Computed values

Task: estimate the transition-state theory on ωB97M-V//r2SCAN+rVV10 result for the reaction O-H* + HfCl4 → O-HfCl3* + HCl at a full inhibitor layer of butyltrihydroxysilane (bound by Si(nBu)(OH)3 + OH* → SiC4H11O3* + H2O; 4.2 per nm²) on amorphous HfO₂ surface with an OH density of 6.7 nm⁻² (1.19 nm² periodic slab, gas held at 10 Pa) (remark: not checked against measurements; an unconfirmed saddle; one patch of a glass that a learned potential made; other bonds change too; the reference layer relaxed to a lower form; with estimated vibrations).
Answer: log10 of the rate constant of the reaction from the adsorbed state in s⁻¹ (250 °C) 3.9

Task: estimate the optB88-vdW//r2SCAN+rVV10 result for the reaction Hf(NMe2)4 → Hf(NMe2)3* + NMe2* (Hf(NMe2)4 = tetrakis(dimethylamido)hafnium) at a full inhibitor layer of 1-octanethiol (bound by OctSH → C8H17S* + ½ H2; 6.1 per nm²), less one molecule per cell, on W(110) (clean surface) (1.48 nm² of surface per supercell) (remark: not checked against measurements; from a constrained structure, not a true saddle; the inhibitors move aside, over an unknown barrier).
Answer: transition-state energy (relative to the separated reactants) 6.83 eV, activation barrier (from the adsorbed state) 7.63 eV and shift of the transition-state energy by the inhibitor (inhibited less uninhibited surface, each at its best site) 9.79 eV

Task: estimate the transition-state theory on r2SCAN+rVV10 result for the reaction O-H* + Ru(tmm)(CO)3 → O-Ru(CO)3(tmm·H)* (Ru(tmm)(CO)3 = tricarbonyl(trimethylenemethane)ruthenium) at a full inhibitor layer of octylphosphonic acid (bound by OctPO3H2 + OH* → PC8H18O3* + H2O; 4.1 per nm²), less one molecule per cell, on amorphous SiO₂ surface with an OH density of 4.1 nm⁻² (1.45 nm² periodic slab, gas held at 10 Pa) (remark: not checked against measurements; an unconfirmed saddle; one patch of a glass that a learned potential made; the reference layer relaxed to a lower form; the slab has a lower form; with estimated vibrations).
Answer: log10 of the prefactor of the reaction from the adsorbed state in s⁻¹ (250 °C) 11.9 and log10 of the rate constant of the reaction from the adsorbed state in s⁻¹ (250 °C) -6.1

Q: What does rev-vdW-DF2//r2SCAN+rVV10 give for the reaction C4H4N* + H2 → pyrrole + H* at a full inhibitor layer of pyrrole (bound by pyrrole → C4H4N* + ½ H2; 3.9 per nm²) on pristine TiN(100) (1.78 nm² of surface per supercell) (remark: r2SCAN+rVV10 missed its lab check on layers' densities and losses)?
A: The reaction energy (from the separated reactants to the adsorbed products) is 0.25 eV, the reaction energy (from the separated reactants to the separated products) is 0.96 eV and the desorption energy of the gaseous product is 0.70 eV.